DFT results

double perovskite Ba2ScTaO6 (space group Fm-3m) by r2SCAN+rVV10, without spin-orbit coupling, over all directions → mean electron effective mass 0.65 electron masses
orthorhombic SrSi2O5 (space group Cmce) by HSE06 with spin-orbit coupling where it matters, over all directions → mean electron effective mass 0.44 electron masses